DFT results

According to HSE06 (relaxed in HSE06), O-site vacancy in a low-density amorphous InGaZnO4 model (5.53 g/cm³) (averaged over samples) (remark: a learned potential made the glass; not checked against measurements; the RPA puts such levels lower in energy) has a +2/0 transition level depth below the conduction band edge, from the global-minimum site of each charge state of 0.05 eV.